Crystal  System  Theory  Remark  Valence band edge of the top half of the slab, referenced to the vacuum level [eV]  Conduction band minimum of the slab's upper half relative to vacuum [eV]
initially clean α-MoO3(010) slab in which 5.4 oxygen atoms per nm² have each been exchanged for 2 Cl  1.29 nm^2 surface supercell  HSE06//r2SCAN+rVV10  a rebuilt layer, which a real surface needn't reach; the slab may be too thin  -8.57  -6.11